{"formula": "HfO2", "sg": "Pca21", "case": "Y on Hf's site next to a vacancy of O, charge 0, spin 1/2, on the O site with 3 Hf at a mean 2.10 Å, about C1 symmetry, nucleus: O with 4 Hf at 2.04 to 2.25 Å, 5.46 Å from the atom with the most spin", "xc": "HSE06 hybrid DFT", "remark": "the electron may be partly the host's own", "¹⁷O A_iso [MHz]": -9.59, "uniaxial hyperfine constant b of the oxygen-17 nucleus (A∥ = a + 2b) [MHz]": -1.54, "CQ(¹⁷O) [MHz]": -1.12, "quadrupole asymmetry parameter": 0.39, "spin-up minus spin-down electron count in the atom's Voronoi cell [electrons]": 0.009, "local s-channel spin population (PAW-sphere projection) [electrons]": 0.001}